1. BaLaSmCuO5 (Cmmm), temperature: 300: Boltzmann equation in the hybrid HSE06 mean relative phonon linewidth at 300 K (BTE, HSE06) 3.74 %, off-diagonal share of the lattice thermal conductivity at 300 K in an HSE06 BTE calculation 21.08 %
2. Ga4GeSb2Se (I-42m), temperature: 300, carriers: holes, doping: 19: DFT-r2SCAN second-best-axis μ_p at 300 K computed with AMSET 380 cm²/(V s), Fröhlich scattering fraction for holes in the impurity-free crystal at 300 K 85 %, polar optical phonon scattering rate of holes in the pure crystal at 300 K 12.2 per ps, AMSET carrier mobility at a p-type doping level of 10¹⁹ cm⁻³ and T = 300 K 167 cm²/(V s), σ (p = 10¹⁹ cm⁻³, 300 K, AMSET) 268 S/cm, doping-optimised p-type AMSET power factor along the most favourable axis at 300 K 20.3 μW/(cm K²)
3. lead hexaselenohypodiphosphate (P21/c): strained cells' stresses (r2SCAN+rVV10) longitudinal elastic modulus (AMSET input) 57 GPa
4. Fe5Pd (P4/mmm), double counting: fixed, bands: r2scan, kelvin: 600: r2SCAN+DMFT at 600 K with a fixed double counting resistivity change with the assumed scattering rate scaled by 0.1 6 %, S²σ (paramagnetic, DMFT, T = 600 K) 0.2 μW/(cm K²), electronic contribution to the thermal conductivity of the paramagnetic phase at 600 K (DMFT) 16.4 W/(m·K)
5. YAgW2O8 (C2/m): r2SCAN with independent particles and HSE06's gap, at long wavelengths zero-frequency birefringence at the independent-particle level 0.043, static refractive index in the independent-particle approximation 2.12
6. CuGa3As2Se2 (P-4m2): r2SCANh calculated minimum direct energy gap 0.93 eV, calculated E_gap with SO coupling 0.87 eV, theoretical density 5.43 g cm⁻³, decomposition energy (negative if stable) 10 meV/atom
7. SmPdZn (P-62m), (10-10) surface: DFT-r2SCAN surface energy σ 1.23 J m⁻²
8. GdYV2O8 (I-4m2): r2SCAN+U formation energy -3.20 eV atom⁻¹
9. Ruddlesden–Popper LiLaTiO4, temperature: 300, mass of: Li, mass: 107.9: Boltzmann equation in the hybrid HSE06, with Li's mass set to 107.9 relative coherence contribution to the lattice thermal conductivity at 300 K (BTE, HSE06, mass of one element modified) 12.29 %, Γ_4ph/Γ_total of heat-carrying modes (300 K, BTE, HSE06, modified mass for one element) 9.4 %, κ_L-weighted median phonon MFP at 300 K (HSE06 BTE, one element's atomic mass modified) 15.2 nm, κ_L along a at 300 K (HSE06 BTE, one element's mass changed) 4.65 W/(m·K), lattice thermal conductivity along the b axis at 300 K from the Boltzmann transport equation in HSE06 with the atomic mass of one element changed 4.65 W/(m·K), c-axis κ_L at 300 K (HSE06, phonon BTE, one element's mass modified) 2.60 W/(m·K)
10. TmAgS2 (I41md): r2SCANh (remark: 4f levels left out) calculated E_gap 1.94 eV
11. KNiSbO4 (C2): r2SCAN+U formation energy -1.69 eV atom⁻¹
12. SrSbO2Cl (Cmcm): r2SCAN's bands fitted to HSE06's (with spin-orbit coupling) E_g used (HSE06+SOC) 4.23 eV
13. Er2Ni2Sn (P4/mbm): PBEsol, from the Fermi surface average plasma frequency 4.18 eV
14. Li3Ta4O12 (P1): DFT-r2SCAN (remark: the magnetic order is undecided) largest atomic magnetic moment 0.70 Bohr magnetons, magnetic polarization J 0.05 T, magnetic energy difference ΔE = E_other − E_FM (lowest-energy other order) 0.0 meV per magnetic atom
15. L-Mg2NF: DFT-HSE06 calculated minimum direct energy gap 3.55 eV
16. Ta4Ga2C (Pbam): DFT-r2SCAN r2SCAN plasma frequency 3.54 eV, electrical resistivity of a square nanowire 8 nm wide at 300 K (r2SCAN) 27.1 uOhm cm, phonon-limited resistivity at 77 K from the Ziman formula (r2SCAN) 7.72 uOhm cm, Drude momentum relaxation time at T = 300 K calculated with r²SCAN 8.6 fs, temperature coefficient of resistivity (TCR) due to electron-phonon scattering at 300 K, calculated with r2SCAN 0.364 % per K, maximum-to-minimum directional resistivity ratio 5.43